Simulation summary

* NbScB₄ in #191: r²SCAN line resistivity at 8 nm linewidth and 300 K (square cross-section, r2SCAN) 23.8 μΩ·cm
* VNb₂Si₆ in #21: r²SCAN bulk modulus K 183 GPa